DFT results

We ran our DFT code (r2SCAN) on Pd(100)|MgO|NiO|MgO at −1% strain and found that its surface work function is 3.26 eV, its energy of ordering is 86.4 meV, its thickness-integrated film stress is -23.5 N/m and its work per unit area to separate the interface into two free surfaces is 1.01 J/m2.

When ZnTe:As ([As] = 10^18.3 cm⁻³, growth temperature 700 °C, anion share 0) is calculated with VASP (PBEsol), the log10 of the p-type carrier density in 1/cm³ is 18.15, the log₁₀ of the concentration of compensating charges in cm⁻³ is 12.8 and the chemical potential excess over saturation is -0.779 eV.

We ran r2SCAN on orthorhombic PtLaGe2 in Immm and found that its density is 9.53 g/cm^3, its E_compound − E_competing phases is 20 meV per atom, its energy of cohesion is 5.33 eV atom⁻¹ and its density of states at the Fermi level is 0.31 per eV per atom.

When orthorhombic Ca3Si4 (114) in Imma is calculated with r2SCAN, the work function φ is 3.6 eV.

When Si: the Si(001) surface with 1 Si and 4 H added, structure 7193f3 is calculated with our DFT code (PBEsol), the energy difference ΔE with respect to the starting configuration is -1.55 eV.

We ran the learned potential PET-MAD (at r2SCAN's structures) on cubic BiPd2Y in Fm-3m and found that its energy of formation ΔEf from a machine-learned interatomic potential is -0.776 eV atom⁻¹, its ML-potential energy difference with respect to the mixture or the alternative candidate is 117 meV per atom and its P_MLIP (DFT cell) is 0.7 GPa.

We ran r2SCAN+rVV10 on orthorhombic CrICl in Pmmn and found that its V/N is 29 Å³/atom.

When monoclinic YGeCl5 in C2/m is calculated with r2SCAN+D4, the net spin moment is 0.0 μB/atom.

When Si with 25% Ge, doped with 10^16.7 cm⁻³ Al and 10^17 cm⁻³ C, grown at 600 °C with 10^−1 bar of hydrogen, annealed at 300 °C is calculated with VASP (PBEsol with hybrid band edges), the log10 of the p-type carrier density in 1/cm³ is 16.69 and the chemical potential excess over saturation is 1.11 eV.

We ran PBE on hcp yttrium (10-10) in P6_3/mmc and found that its surface formation energy is 1.0 J/m2.

We ran r2SCAN on tetragonal RuYGe in P4/nmm and found that its E_f is -0.8 eV atom⁻¹.

We ran B3LYP-D3(BJ) saddle energies with OrbMol vibrations in transition-state theory and a hole-coating simulation on GeH(NMe2)3, 120 °C and found that its log10 of the exposure required to coat the hole, in Pa·s is 1.66 and its common logarithm of the covered fraction of the less reactive surface is -9.98.